transition-state theory on rev-vdW-DF2//r2SCAN+rVV10 predicts that the reaction O-H* + ZrCl4 → O-ZrCl3* + HCl at a full inhibitor layer of aniline (bound by aniline + OH* → C6H6N* + H2O; 4.2 per nm²) on amorphous HfO2 with 6.7 OH per nm² (1.19 nm² cell, gas at 10 Pa) (remark: not checked against measurements; one patch of a glass that a learned potential made; with estimated vibrations) has an Arrhenius parameter E_a for the rate constant from the adsorbed state at 250 °C of 1.33 eV, a decadic logarithm of the rate coefficient in s⁻¹ for reaction out of the adsorbed state at 250 °C of 0.2, a decadic logarithm of the reverse reaction rate constant, k in s⁻¹, at 250 °C of 1.4 and a log10 of the reactive uptake coefficient at 250 °C of -13.8.